Calculated properties

Formula & Symmetry & Case & Method & Result \\
\hline
tetragonal InSn2(001) surface & No. 139 & slab thickness = 7.4 Å & DFT-PBEsol & surface energy 0.5 J/m² \\
trigonal AcMoGeO6 & No. 149 & - & hybrid DFT (HSE06) & largest spin moment on one atom 0.839 μB \\